## bare NiSi(010), in the setting Pnma, whose b is the shortest axis, surface Si atom (bonded to 4 Ni and Si, and to O of the adsorbate; level with the adsorbate-free surface's top heavy atom) beside intact adsorbed Cr(CO)6, coverage 0.89 per nm²
r²SCAN+rVV10 results
remark: the thin slab distorts; the surface is metastable, as it has a lower form; at best metastable, as a reacted form is lower
shortest bond length Si-Ni: 2.26 Å
longest bond length Si-Ni: 2.40 Å
bond length Si-Si: 2.51 Å
bond length Si-O (to the adsorbate): 1.68 Å